We ran r2SCAN+rVV10 on wurtzite-stannite Cu2CdGeS4 and found that its density-of-states mass of the electrons is 0.16 mₑ, its density-of-states mass of the holes is 1.20 mₑ, its electrons' least distance to the next band, among the states near their edge is 0.60 eV, its electron mass in the lightest direction is 0.15 mₑ, its electron mass in the heaviest direction is 0.18 mₑ and its distance from the electrons' edge to the other spin's is 0.00 eV.

We ran r2SCAN on triclinic Ca16TiSi7O32(0 0 1) surface (#1) and found that its surface energy is 1.01 J/m².